TaCrP (space group Pnma), (001) surface, ending in Ta over P by DFT-r2SCAN → mean in-plane tensile surface stress 2.0 N/m
Ir2Si(100) slab (space group No. 62), Si-terminated, with Ir beneath by DFT-r2SCAN → mean in-plane tensile surface stress 2.1 N/m
Ba3YIr2O9 (space group P63/mmc), (10-10) surface, ending in half a plane of Ba2Y2 over O by DFT-r2SCAN → mean in-plane tensile surface stress 0.6 N/m
TaMo5(100) slab (space group No. 12), terminated by 2 Mo, with TaMo beneath by DFT-r2SCAN → mean in-plane tensile surface stress 2.9 N/m
Ba2Ta15O32(0001) slab (space group No. 148), terminated by a half-occupied layer of Ta, with Ba beneath by DFT-r2SCAN → mean in-plane tensile surface stress -0.5 N/m
In2Te(0001) slab (space group No. 164), In-terminated, with Te beneath by r2SCAN+rVV10 → mean in-plane tensile surface stress 0.1 N/m
YRu4Sn6(101) slab (space group No. 121), terminated by a half-occupied layer of YSn, with Sn beneath by DFT-r2SCAN → mean in-plane tensile surface stress 0.7 N/m
BaIr2Si9 (space group C2/c), (010) surface, ending in half a plane of Si over Ba by DFT-r2SCAN → mean in-plane tensile surface stress 0.8 N/m